{"formula": "Al₂GaBN₄", "sg": "P3m1", "xc": "rev-vdW-DF2", "electron effective mass [m_e]": 0.33}
{"formula": "HfGeO4", "sg": "P4/nbm", "xc": "vdW-DF-cx", "remark": "doubtful", "electron effective mass [m_e]": 0.66}